DFT results

Within DD-r²SCANH with spin-orbit coupling, CsCl-type TlCl is found to have a bandgap difference (lowest direct − fundamental, DD-r2SCANH) of 0.39 eV.

Sr2ScO3Cl in P4/nmm was studied in DD-r²SCANH with spin-orbit coupling, where its bandgap difference (lowest direct − fundamental, DD-r2SCANH) equals 0.29 eV.

Within DD-r²SCANH with spin-orbit coupling, Janus SnSeS in P3m1 is found to have a bandgap difference (lowest direct − fundamental, DD-r2SCANH) of 0.62 eV.

Within DD-r²SCANH with spin-orbit coupling, RhTaO4 in I4_1md is found to have a bandgap difference (lowest direct − fundamental, DD-r2SCANH) of 0.03 eV.

KReO4 in I4_1/a was studied in DD-r²SCANH with spin-orbit coupling, where its bandgap difference (lowest direct − fundamental, DD-r2SCANH) equals 0.00 eV.

Within DD-r²SCANH, NaHCl2 in C2/m is found to have a bandgap difference (lowest direct − fundamental, DD-r2SCANH) of 0.00 eV.

Ag5PS4Cl2 in Amm2 was studied in DD-r²SCANH with spin-orbit coupling, where its bandgap difference (lowest direct − fundamental, DD-r2SCANH) equals 0.26 eV.

Within DD-r²SCANH with spin-orbit coupling, NaIn(CO3)2 in R-3 is found to have a bandgap difference (lowest direct − fundamental, DD-r2SCANH) of 0.89 eV.